Simulation summary

wurtzite SiC, (0001) plane strained biaxially by +1% | GW (G0W0 from PBE) | computed electronic band gap 3.24 eV; vs measured: unstrained SiC (2H, P63mc): band gap 3.2 eV
TiSi2O6 [C222], (001) in-plane biaxial strain of +2%, no out-of-plane cell relaxation | CHGNet 0.3.0 (machine-learned potential) | elastic strain energy 8.181 meV atom⁻¹ | avg. in-plane stress (+ = tension) 3.994 GPa
Sr3Hf2NbO9 [P4/mmm] | DFT (r2SCAN) | volume per atom 13.6 Å^3/atom
ScB3N4 [Imm2] | PET-OMAD-S (machine-learned potential) (remark: doubtful: it includes the strain energy of another functional's geometry) | ΔEf -0.53 eV per atom